Compound & Space group & System & Theory & Result \\
\hline
W2IrPt & Pmm2 & - & r²SCAN & cell parameter a 2.759 Å; cell parameter along the b axis 4.471 Å; c 4.896 Å; mass per unit volume 20.75 g/cm3; average nearest-neighbor distance 2.742 Å; d$_{min}$(Ir–first shell) 2.741 Å \\
CoNiCu & I4mm & - & PBEsol & cell parameter a 2.465 Å; c 10.57 Å; mass per unit volume 9.365 g/cm3; average nearest-neighbor distance 2.428 Å; d$_{min}$(Cu–first shell) 2.465 Å; longest Cu–neighbour distance in the first coordination sphere 2.518 Å \\
Cu$_3$S$_2$Se & #187 & - & PBEsol & cell parameter a 3.809 Å; c 16.60 Å; mass per unit volume 5.315 g/cm3; average nearest-neighbor distance 2.244 Å \\
Ni$_2$AlO$_4$ & #227 & - & PBE & cell parameter a 8.167 Å; mass per unit volume 5.080 g/cm3; average nearest-neighbor distance 1.873 Å \\
Nb$_3$SeI$_7$ & #186 & 2 GPa & PBE+D3(BJ) & cell parameter a 7.461 Å; c 12.98 Å; mass per unit volume 6.612 g/cm3; average nearest-neighbor distance 2.718 Å; average distance from the Nb site to its 8 nearest neighbors 2.828 Å \\
SnSi$_{11}$ & #115 & +1% isotropic strain within the (001) plane & PBEsol & cell parameter a 3.945 Å; c 16.45 Å; mass per unit volume 2.774 g/cm3; average nearest-neighbor distance 2.388 Å; d$_{min}$(Si–first shell) 2.368 Å; longest Si–neighbour distance in the first coordination sphere 2.541 Å \\
ordered Ga$_{0.5}$Al$_{0.5}$N & #160 & +2% isotropic strain within the (11-20) plane & PBEsol & cell parameter a 3.178 Å; c 15.68 Å; mass per unit volume 4.599 g/cm3; average nearest-neighbor distance 1.924 Å; d$_{min}$(N–first shell) 1.916 Å; longest N–neighbour distance in the first coordination sphere 1.986 Å \\
Ga$_3$P$_2$As & #156 & - & LDA & cell parameter a 3.861 Å; c 9.460 Å; mass per unit volume 4.704 g/cm3; average nearest-neighbor distance 2.347 Å; d$_{min}$(As–first shell) 2.388 Å; longest As–neighbour distance in the first coordination sphere 2.421 Å \\